crystal, symmetry, functional, result
GeC, "P3m1, #156", r2SCAN meta-GGA, a-axis lattice constant 3.226 angstrom; lattice parameter c 13.21 angstrom
Ge3Si3N8, "Pm, #6", DFT (PBEsol), a-axis lattice constant 7.824 angstrom; b lattice parameter 2.995 angstrom; lattice parameter c 7.830 angstrom; crystallographic density D_x 4.311 g/cm^3; mean nearest-neighbor separation 1.763 angstrom; β angle of the conventional unit cell 119.6 deg